DFT results

Within DFT (LDA), tantalum nitride (Ta2N) (space group I4_1/amd) is found to have a V/N of 12.7 A^3/atom.